Crystal; Symmetry; Method; Shear modulus [GPa]; Elastic modulus (E) [GPa]
Al4Ga3Cu3; No. 229; r2SCAN meta-GGA; 29; 80
ZnCrO4; Cmcm; r2SCAN meta-GGA; 43; 109